DFT results

1. a-Zr₀.₇₁Ti₀.₂₉O₂: r2SCAN+rVV10 (remark: a learned potential made the glass) mass density (ρ) 5.109 g/cm³, Young's modulus of elasticity 135 GPa, avg. CN of cations 6.35, average bond length 2.083 Å, formation energy -3.56 eV atom⁻¹
2. amorphous Al37Zn25Si24B14 oxide: r2SCAN+rVV10 (remark: a learned potential made the glass) mass density (ρ) 3.254 g/cm³, Young's modulus of elasticity 94.4 GPa, avg. CN of cations 4.14, average bond length 1.771 Å, formation energy -2.71 eV atom⁻¹
3. iron-nickel-phosphorus glass (69 at.% Fe, 17 at.% Ni and 14 at.% P): r²SCAN (remark: a learned potential made the glass) mass density (ρ) 7.478 g/cm³, mean number of nearest neighbours 12.4, average bond length 2.550 Å, formation energy -0.0697 eV atom⁻¹
4. gallium-germanium-sulfur glass (14 at.% Ga, 32 at.% Ge and 54 at.% S): a learned potential mass density (ρ) 3.474 g/cm³, number density 41.58 atoms/nm³, mean number of nearest neighbours per atom 2.997
5. Hf29.8Sc7.9Si2O30.2N30.2 glass: r2SCAN+rVV10 (remark: a learned potential made the glass) mass density (ρ) 8.658 g/cm³, Young's modulus of elasticity 160 GPa, avg. CN of cations 5.68, average bond length 2.122 Å, formation energy -2.68 eV atom⁻¹
6. zirconium-silicon glass (64 at.% Zr and 36 at.% Si): r²SCAN (remark: a learned potential made the glass) mass density (ρ) 5.747 g/cm³, mean number of nearest neighbours 11.8, average bond length 3.045 Å, formation energy -0.581 eV atom⁻¹
7. amorphous Zr50Ti30Nb20 oxide: r2SCAN+rVV10 (remark: a learned potential made the glass) mass density (ρ) 5.009 g/cm³, Young's modulus of elasticity 125 GPa, avg. CN of cations 6.28, average bond length 2.057 Å, formation energy -3.38 eV atom⁻¹
8. amorphous Si39Al26B18Ge17 oxide: r2SCAN+rVV10 (remark: a learned potential made the glass) mass density (ρ) 2.524 g/cm³, Young's modulus of elasticity 61.3 GPa, avg. CN of cations 3.90, average bond length 1.651 Å, formation energy -2.70 eV atom⁻¹
9. amorphous Co58Ni24B18: r²SCAN (remark: a learned potential made the glass) mass density (ρ) 8.433 g/cm³, mean number of nearest neighbours 12.1, average bond length 2.403 Å, formation energy 0.0355 eV atom⁻¹
10. Ga14.2Ge10.2W6.8In2.7O66.1 glass: r2SCAN+rVV10 (remark: a learned potential made the glass) mass density (ρ) 4.923 g/cm³, Young's modulus of elasticity 58.4 GPa, avg. CN of cations 4.59, average bond length 1.869 Å, formation energy -1.93 eV atom⁻¹
11. B26.6Al12.9Y3.4O42.9N14.3 glass: r2SCAN+rVV10 (remark: a learned potential made the glass) mass density (ρ) 2.658 g/cm³, Young's modulus of elasticity 87.0 GPa, avg. CN of cations 3.69, average bond length 1.683 Å, formation energy -2.38 eV atom⁻¹
12. La24.9Si8.4Al5O61.7 glass: a learned potential mass density (ρ) 5.191 g/cm³, number density 64.91 atoms/nm³, cation coordination number (average) 6.001
13. Fe3TaP glass: r²SCAN (remark: a learned potential made the glass) mass density (ρ) 9.714 g/cm³, mean number of nearest neighbours 12.1, average bond length 2.639 Å, formation energy -0.150 eV atom⁻¹
14. Al19.3Si10.9Y10.1O47.8N12 glass: r2SCAN+rVV10 (remark: a learned potential made the glass) mass density (ρ) 3.641 g/cm³, Young's modulus of elasticity 134 GPa, avg. CN of cations 4.75, average bond length 1.952 Å, formation energy -2.91 eV atom⁻¹
15. Zn20.5Ge12Si7.6O59.8 glass: r2SCAN+rVV10 (remark: a learned potential made the glass) mass density (ρ) 4.409 g/cm³, Young's modulus of elasticity 75.3 GPa, avg. CN of cations 4.22, average bond length 1.862 Å, formation energy -1.96 eV atom⁻¹
16. amorphous Zn44Ge30W20Sn6 oxide: r2SCAN+rVV10 (remark: a learned potential made the glass) mass density (ρ) 5.503 g/cm³, Young's modulus of elasticity 61.6 GPa, avg. CN of cations 4.56, average bond length 1.897 Å, formation energy -1.84 eV atom⁻¹